thermal ALD of Mo on Mo(110) from Mo(PhMe)2, then O2, then CH3OH, doses: 10 Pa for 2 s then 100 Pa for 10 s then 100 Pa for 10 s, with 5 s purges | a mean-field microkinetic model on r2SCAN+rVV10//rev-vdW-DF2 (worse than guessing on published processes) (remark: this model missed its lab check; the model has no sink for the precursor's carbon, so any that stays limits growth; saturation is unsure, as dense layers rebuild the surface; no growth of Mo; that may be false, as this functional puts deposition too far uphill) | net Mo atom uptake per ALD cycle at 300 °C 0.032 atoms/nm² | net Mo atom uptake per ALD cycle at 400 °C 0.051 atoms/nm²
Mo₃Si growth on the Si-terminated Mo₃Si(110) surface by thermal ALD with sequential pulses of Mo(N(CH₃)₂)4 and then SiH₂I₂, doses: 10 Pa for 2 s then 100 Pa for 10 s, with 5 s purges | a mean-field microkinetic model on rev-vdW-DF2 (worse than guessing on published processes) (remark: this model missed its lab check; growth from the precursor alone may be false; the model has no sink for the precursor's carbon, so any that stays limits growth; some by-products' volatility is assumed; saturation is unsure, as dense layers rebuild the surface; no growth of Mo3Si, with solid C favoured; that may be false, as this functional puts deposition too far uphill; the precursor alone deposits more if its residues can form a compound) | net Mo atom uptake per ALD cycle at 100 °C 0.025 atoms/nm² | net Si atom uptake per ALD cycle at 100 °C 0.051 atoms/nm²